DFT results

G0W0@r2SCAN (with r2SCAN's spin-orbit coupling added) run on potassium bismuth disulfide (KBiS2) in R-3m, No. 166 finished: minimum vertical band gap from one-shot GW with spin-orbit coupling = 2.06 eV, calculated Eg,dir − Eg (G0W0+SOC) = 0.34 eV